Simulation summary

With HSE06 hybrid DFT, we obtain for the (1 0 0) surface of tetragonal Ga$_{3}$LaNi (I$\bar{4}$m2) (film 8.4 angstroms in thickness) a work function of 3.74 eV.

Calculations on hexagonal AgAl$_{2}$PtTi$_{2}$ (P$\bar{6}$m2) with r2SCAN meta-GGA yield a density of states within about 0.2 eV of the Fermi level of 0.775 states/eV per atom.

With HISS, we obtain for monoclinic O$_{5}$VY$_{2}$ (C2/c) (remark: doubtful) a computed widest gap near the Fermi level of 4.038 eV.

With HSE06 hybrid DFT, we obtain for ScNiC2 (P4/nmm) a density of states within about 0.2 eV of the Fermi level of 0.284 states/eV per atom.

Calculations on a film, in (10$\bar{1}$0) orientation, of CHfNbSn (≈8-Å-thick layer) with DFT (PBEsol) yield a work function of 3.83 eV.

Calculations on a neutral vacancy on the Al sublattice (site 1 of 5) in monoclinic Al$_{5}$As$_{4}$N (Cm) (30-atom supercell) with r2SCAN meta-GGA (remark: doubtful) yield a computed widest gap near the Fermi level of 0.542 eV.

With BLYP, we obtain for the (10-11) surface of Y4RuIr2 (R-3m) (8.1 Å film) (remark: doubtful: it includes the strain energy of another functional's geometry) a surface energy of 1.14 J/m2.

Calculations on Ba2SrCaO4 (P4/mmm) with LDA (VWN) (remark: doubtful) yield a hole mass (harmonic mean over directions) of 0.851 m_e.